Computed values

tetragonal CaCu2BS4 in I-42m, tetragonal by DFT (r2SCAN) => plasma energy 2.35 eV, r.m.s. Fermi speed 2.57 ×10⁵ m/s, interconnect figure of merit ρλ 25.7 ×10⁻¹⁶ Ω m², min. plasma freq. 2.24 eV, maximum Drude plasma frequency 2.40 eV, resistivity–mean free path product along the best axis 24.5 ×10⁻¹⁶ Ω m²
orthorhombic Zr5Sn in Cmmm, orthorhombic by DFT (r2SCAN) => plasma energy 2.87 eV, r.m.s. Fermi speed 2.95 ×10⁵ m/s, interconnect figure of merit ρλ 18.3 ×10⁻¹⁶ Ω m², min. plasma freq. 2.52 eV, maximum Drude plasma frequency 3.05 eV, resistivity–mean free path product along the best axis 16.1 ×10⁻¹⁶ Ω m²
TiNiPd2Pt2 in Pmc21 by DFT (r2SCAN) => plasma energy 3.13 eV, r.m.s. Fermi speed 3.05 ×10⁵ m/s, interconnect figure of merit ρλ 18.9 ×10⁻¹⁶ Ω m², min. plasma freq. 2.35 eV, maximum Drude plasma frequency 3.93 eV, resistivity–mean free path product along the best axis 13.7 ×10⁻¹⁶ Ω m²
orthorhombic SrPtAu2In in Imm2, orthorhombic by DFT (r2SCAN) => plasma energy 5.14 eV, r.m.s. Fermi speed 7.61 ×10⁵ m/s, interconnect figure of merit ρλ 15.0 ×10⁻¹⁶ Ω m², min. plasma freq. 4.84 eV, maximum Drude plasma frequency 5.52 eV, resistivity–mean free path product along the best axis 12.7 ×10⁻¹⁶ Ω m²
ScMoN2 in R-3m by DFT (r2SCAN) => plasma energy 3.44 eV, r.m.s. Fermi speed 4.67 ×10⁵ m/s, interconnect figure of merit ρλ 20.8 ×10⁻¹⁶ Ω m², min. plasma freq. 1.38 eV, maximum Drude plasma frequency 4.10 eV, resistivity–mean free path product along the best axis 14.8 ×10⁻¹⁶ Ω m²
tetragonal TmCo2Ge2 in I4/mmm, tetragonal by DFT (r2SCAN) => plasma energy 3.16 eV, r.m.s. Fermi speed 4.15 ×10⁵ m/s, interconnect figure of merit ρλ 21.6 ×10⁻¹⁶ Ω m², min. plasma freq. 3.08 eV, maximum Drude plasma frequency 3.20 eV, resistivity–mean free path product along the best axis 20.4 ×10⁻¹⁶ Ω m²
Mg2PdZn5 in I4/mmm by DFT (r2SCAN) => plasma energy 7.69 eV, r.m.s. Fermi speed 10.9 ×10⁵ m/s, interconnect figure of merit ρλ 9.61 ×10⁻¹⁶ Ω m², min. plasma freq. 7.24 eV, maximum Drude plasma frequency 7.90 eV, resistivity–mean free path product along the best axis 9.21 ×10⁻¹⁶ Ω m²
orthorhombic Mg2Ir2B in Cmmm, orthorhombic by DFT (r2SCAN) => plasma energy 4.76 eV, r.m.s. Fermi speed 8.96 ×10⁵ m/s, interconnect figure of merit ρλ 19.7 ×10⁻¹⁶ Ω m², min. plasma freq. 3.64 eV, maximum Drude plasma frequency 5.55 eV, resistivity–mean free path product along the best axis 15.1 ×10⁻¹⁶ Ω m²